DFT results

Formula & Theory & Remark & Electron barrier height [eV] & Hole barrier height [eV] & experiment \\
\hline
Mo₃Te₄(101̄1) on top of AlN(112̄0) & r2SCAN+rVV10 with HSE06 band edges & this method failed a lab check: a barrier's change between two metals on one substrate & 3.40 & 2.24 & - \\
CaTi₂O₄(001) on top of SnO₂(100) & r2SCAN+rVV10 with HSE06 band edges & this method failed a lab check: a barrier's change between two metals on one substrate & -0.637 & 3.49 & - \\
hexagonal C(0001) on top of BeSe(100), coincidence cell 3 & r2SCAN+rVV10 with HSE06 band edges & this method failed a lab check: a barrier's change between two metals on one substrate & 2.04 & 1.29 & - \\
LaSn₃(100) on top of Ba₄As₂O(001) & r2SCAN+rVV10 with HSE06 band edges & this method failed a lab check: a barrier's change between two metals on one substrate & -0.0621 & 1.19 & - \\
Im-3m Nb(110) on F-43m AlP(110) & r2SCAN+rVV10 with HSE06 band edges & this method failed a lab check: a barrier's change between two metals on one substrate & 0.483 & 1.78 & - \\
Im-3m W(110) on Pca21 ZrO2(110), fit 2 & r2SCAN+rVV10 with HSE06 band edges & this method failed a lab check: a barrier's change between two metals on one substrate & 1.44 & 4.06 & - \\
V₃B₂(100) on top of LaTaO₄(001) & r2SCAN+rVV10 with HSE06 band edges & this method failed a lab check: a barrier's change between two metals on one substrate & 1.48 & 3.52 & - \\
single-layer MoSi₂N₄ supported on Nb(100) & r2SCAN+rVV10 with HSE06 band edges & this method failed a lab check: a barrier's change between two contacts, against spectra & -0.0475 & 2.42 & - \\
NiSb(0001) on top of TlInS₂(0001) & r2SCAN+rVV10 with HSE06 band edges & this method failed a lab check: a barrier's change between two metals on one substrate & -0.343 & 1.13 & - \\
Au(100) on top of KCuO₂(010) & r2SCAN+rVV10 with HSE06 band edges & this method failed a lab check: a barrier's change between two metals on one substrate & 1.67 & 1.27 & - \\
Zn in contact with CdZnTe₂(110) & r2SCAN with HSE06 band edges & this method failed a lab check: a barrier's change between two contacts on one III–V crystal; this method failed a lab check: a barrier's change between two nitrides or other such compounds on Si or Ge & 0.680 & 0.797 & - \\
TaN(112̄0) (P6̄2m) on top of MgO(100) & r2SCAN+rVV10 with HSE06 band edges & this method failed a lab check: a barrier's change between two metals on one substrate & 4.56 & 2.13 & - \\
RuO₂(101) on top of Pr₂O₂Se(0001), coincidence cell 2 & r2SCAN+rVV10 with HSE06 band edges & this method failed a lab check: a barrier's change between two metals on one substrate; 4f levels left out & 1.99 & 1.01 & - \\
single-layer MoS₂ supported on Cr(110) & r2SCAN+rVV10 with HSE06 band edges & the sheet didn't stay whole; this method failed a lab check: a barrier's change between two contacts, against spectra & 0.858 & 1.22 & - \\
Pt(111) on top of TiO₂(101) (I4₁/amd), coincidence cell 2 & r2SCAN+rVV10 with HSE06 band edges & this method failed a lab check: a barrier's change between two metals on one substrate & 0.512 & 3.08 & Pt on TiO2: Schottky barrier for electrons 1.5 eV (single crystal, (110) face, in UHV, ideality factor 1, I-V) \\
Fm-3m NbN(100) on P63mc AlN(10-10) & r2SCAN+rVV10 with HSE06 band edges & this method failed a lab check: a barrier's change between two metals on one substrate & 2.62 & 3.02 & - \\